First-principles data

Calculations on Ca₂Ni₁₂Si₇ [P6̄, #174] with r2SCAN meta-GGA yield a formation energy per atom of -0.57 eV per atom.
Calculations on the (110) face of AsBa₄BiO [I4mm, #107] with the study of adsorption in HSE06+D4 (starting from r²SCAN+rVV10's structures) yield an energy of adsorption of CO from the D4-corrected HSE06 hybrid functional of -1.31 eV.
Calculations on VW₃ [Fm3̄m, #225] with GGA-PBEsol yield an atomic volume of 15.0 Å³/atom.
Calculations on the (01-14) surface of SnTe5 [P-3m1] with r²SCAN+rVV10 yield a γ_surf of 0.34 J/m2.